r²SCAN+rVV10 gives cubic copper(I) iodide (100) covered by tetragonal digallium pentatelluride (121) a work of separation of 0.312 J/m², a shortest distance across of 2.44 Å and an interface dipole of -0.768 eV.
r²SCAN+rVV10 gives R-3m NaHoS2(10-14) on F-43m InP(110) a work of separation of 0.642 J/m², a shortest distance across of 2.70 Å and an interface dipole of -0.967 eV.
r²SCAN+rVV10 gives trigonal InSiTe3(0001) covered by face-centered cubic silver(111) (remark: this method failed a lab check: work of separation) a work of separation of 0.775 J/m².
r²SCAN+rVV10 gives bcc cesium(110) covered by cubic LaMg(100), lattice match 3 a work of separation of 0.490 J/m², a shortest distance across of 3.68 Å and a contact potential of 1.37 eV.
r²SCAN+rVV10 gives β-MoTe2(001) covered by cubic cobalt disilicide (110) a work of separation of 0.667 J/m², a shortest distance across of 2.52 Å and a contact potential of 0.339 eV.
r²SCAN+rVV10 gives tetragonal praseodymium oxytelluride (103) covered by α-Al(100), lattice match 2 (remark: this method failed a lab check: work of separation) a work of separation of 0.987 J/m².
r²SCAN+rVV10 gives P4/mmm K2PdCl4(100) on F-43m InP(111)A, fit 3 a work of separation of 0.262 J/m², a shortest distance across of 2.95 Å and an interface dipole of -1.39 eV.
r²SCAN+rVV10 predicts that R-3m As(0001) on Im-3m Na(111) has a work of separation of 0.745 J/m², a shortest distance across of 2.97 Å and a contact potential of 2.01 eV.